Simulation summary

Calculations on a two-dimensional crystal of WSSe with revPBE (remark: doubtful) yield an IP of 4.87 eV. With SevenNet-l3i5 (machine-learned potential), we obtain for NbTiSr2O6 [I4/m] (remark: without LO-TO splitting) a highest optical phonon frequency at Γ of 708 cm⁻¹.